{"formula": "C on Si's site near the interface of nitrided SiO2 on the polar faces of 4H-SiC", "case": "3.2 Å deep on the 4H-SiC side of interface 1, nitrided SiO2/Si-face 4H-SiC(0001)", "xc": "r2SCAN", "remark": "one site in one model; shallow levels aren't counted", "favored charge state with the Fermi energy at the 4H-SiC VBM [e]": 1, "q at E_F = E_CBM (4H-SiC) [e]": -1}